Calculated properties

Q: What does SevenNet-l3i5 (machine-learned potential) give for a neutral hafnium monovacancy (site 2 of 2) in orthorhombic ordered Hf₀.₇₅Zr₀.₂₅O₂ [Amm2] (24 atoms per supercell, pure elements as reference)?
A: The E_form is 16.41 eV.

Task: estimate the PBE+D4 result for neutral interstitial hydrogen in delafossite silver indium oxide (28 atoms per supercell, pure elements as reference) (remark: doubtful: it includes the strain energy of another functional's geometry).
Answer: E_form 0.33 eV

Q: What does DFT-r2SCAN give for a neutral oxygen monovacancy (1-fold site) in tetragonal lead(II) titanate [P4mm] (30 atoms per supercell, pure elements as reference) (remark: doubtful: it includes the strain energy of another functional's geometry)?
A: The E_form is 5.60 eV.

Task: estimate the DFT-PBEsol result for a neutral Rb interstitial in RbAuIBr2 [P-1] (30-atom cell, from the pure elements).
Answer: E_form -2.01 eV

Q: What does DFT-PBE give for a neutral Li interstitial in 3C-SiC [F-43m] (32-atom cell, Si-rich) (remark: doubtful: it includes the strain energy of another functional's geometry)?
A: The E_form is 2.38 eV.

Task: estimate the DFT-PBEsol result for neutral interstitial hydrogen in orthorhombic titanium monosilicide (TiSi) [Cmmm] (in the silicon-rich limit, using a cell of 32 atoms).
Answer: E_form 0.61 eV

Task: estimate the DFT-r2SCAN result for a neutral O interstitial in MgO [Fm-3m] (54-atom cell, Mg-rich) (remark: doubtful: it includes the strain energy of another functional's geometry).
Answer: E_form 8.37 eV

Q: What does DFT-PBE give for a neutral niobium monovacancy in orthorhombic Ge₄MoNb [Pmc2₁] (24 atoms per supercell, pure elements as reference) (remark: doubtful: it includes the strain energy of another functional's geometry)?
A: The E_form is 2.63 eV.

Q: What does LAK give for a neutral gallium monovacancy in Heusler GaLiPd₂ (32 atoms per supercell, pure elements as reference) (remark: doubtful: it includes the strain energy of another functional's geometry)?
A: The E_form is 1.28 eV.

Q: What does SevenNet-l3i5 (machine-learned potential) give for a neutral zinc-on-sulfur antisite defect in monoclinic ordered ZnS₀.₂₅Se₀.₂₅Te₀.₅ [Cm] (32 atoms per supercell, pure elements as reference)?
A: The E_form is 2.79 eV.

Q: What does SevenNet-0 (machine-learned potential) give for a neutral nitrogen monovacancy (site 1 of 6) in triclinic Al₂GaInN₁₂Sc₈ [P-1] (24 atoms per supercell, pure elements as reference)?
A: The E_form is 2.58 eV.

Task: estimate the DFT-PBEsol result for a neutral gold-on-indium antisite defect in rhombohedral AuInO₂ [R-3m] (28 atoms per supercell, pure elements as reference).
Answer: E_form 5.06 eV

Task: estimate the DFT-r2SCAN result for a neutral gallium monovacancy in rhombohedral GaO₃Y [R32] (40 atoms per supercell, pure elements as reference).
Answer: E_form 8.38 eV

Q: What does DFT-r2SCAN give for a neutral calcium monovacancy in cubic Laves phase Al₂Ca (in the aluminum-rich limit, using a cell of 24 atoms) (remark: doubtful)?
A: The E_form is 1.15 eV.

Task: estimate the PBE+D3(BJ) result for neutral interstitial nitrogen in cuprostibite (dicopper antimonide) (in the antimony-rich limit, using a cell of 24 atoms) (remark: doubtful: it includes the strain energy of another functional's geometry).
Answer: E_form 2.47 eV

Q: What does DFT-PBE give for a neutral aluminum-on-yttrium antisite defect in trigonal AlN₃ScY [P3m1] (24 atoms per supercell, pure elements as reference)?
A: The E_form is 1.39 eV.

Task: estimate the PET-OMAD-S (machine-learned potential) result for a neutral Mo vacancy in MoNiP [P-62m] (27-atom cell, from the pure elements).
Answer: E_form 0.73 eV

Task: estimate the PBE+D3(BJ) result for a neutral selenium monovacancy (site 3 of 3) in trigonal ordered W₀.₅Mo₀.₅Se₁.₅Te₀.₅ [P3m1] (24 atoms per supercell, pure elements as reference).
Answer: E_form 3.25 eV

Q: What does DFT (LDA) give for a neutral O vacancy (next to 1 Be) in BeZnO2 [P3m1] (36-atom cell, from the pure elements) (remark: doubtful: it includes the strain energy of another functional's geometry)?
A: The E_form is 4.09 eV.

Q: What does SevenNet-0 (machine-learned potential) give for a neutral germanium monovacancy (next to 3 Ge and 1 Sn) in hexagonal ordered Sn₀.₂₅Ge₀.₇₅ [P6₃mc] (in the tin-rich limit, using a cell of 32 atoms)?
A: The E_form is 0.92 eV.

Task: estimate the AM05 result for a neutral scandium monovacancy (site 2 of 2) in rhombohedral ordered Sc₀.₆Al₀.₄N [R-3m] (40 atoms per supercell, pure elements as reference) (remark: doubtful: it includes the strain energy of another functional's geometry).
Answer: E_form 9.65 eV

Task: estimate the DFT-PBE result for a neutral gallium monovacancy in monoclinic ordered In₀.₅Ga₀.₂₅Al₀.₂₅N [Pm] (32 atoms per supercell, pure elements as reference).
Answer: E_form 7.11 eV

Task: estimate the DFT-PBEsol result for a neutral hafnium monovacancy in rhombohedral ordered Hf₀.₅Ti₀.₅C [R-3m] (28 atoms per supercell, pure elements as reference) (remark: doubtful: it includes the strain energy of another functional's geometry).
Answer: E_form 9.32 eV

Q: What does DFT-PBE give for neutral interstitial lithium in monoclinic ordered Hf₀.₂₅Ti₀.₇₅O₂ [P2] (24 atoms per supercell, pure elements as reference)?
A: The E_form is -0.67 eV.

Task: estimate the SevenNet-l3i5 (machine-learned potential) result for a neutral oxygen monovacancy (next to 1 Hf and 1 Ti) in tetragonal ordered PbHf₀.₅Ti₀.₅O₃ [P4mm] (30 atoms per supercell, pure elements as reference).
Answer: E_form 5.34 eV

Q: What does DFT-PBE give for a neutral oxygen monovacancy in rhombohedral Ba₂LaO₆Ta [R-3] (30 atoms per supercell, pure elements as reference)?
A: The E_form is 6.28 eV.

Q: What does DFT-PBE give for a neutral phosphorus monovacancy (site 5 of 6) in triclinic Ga₅InP₆ [P1] (24 atoms per supercell, pure elements as reference)?
A: The E_form is 2.20 eV.

Task: estimate the PET-OMat-S (machine-learned potential) result for a neutral tellurium monovacancy in a sheet of molybdenum(IV) telluride (MoTe₂) (in the tellurium-rich limit, using a cell of 36 atoms).
Answer: E_form 2.69 eV

Q: What does DFT-PBE give for a neutral titanium-on-tin antisite defect in CSnTi₂ MAX phase (32 atoms per supercell, pure elements as reference)?
A: The E_form is 1.13 eV.

Q: What does DFT-r2SCAN give for a neutral bromine monovacancy (site 2 of 2) in orthorhombic ordered RuCl₁.₅Br₁.₅ [Amm2] (32 atoms per supercell, pure elements as reference) (remark: doubtful: it includes the strain energy of another functional's geometry)?
A: The E_form is 2.21 eV.

Task: estimate the DFT (LDA) result for a neutral lithium-on-silicon antisite defect in orthorhombic dilithium metasilicate (Li₂SiO₃) [Cmc2₁] (48 atoms per supercell, pure elements as reference).
Answer: E_form 10.59 eV

Task: estimate the DFT (LDA) result for a neutral gallium-on-indium antisite defect in rhombohedral ordered In₀.₅Ga₀.₅AlO₃ [R3] (40 atoms per supercell, pure elements as reference) (remark: doubtful: it includes the strain energy of another functional's geometry).
Answer: E_form -0.71 eV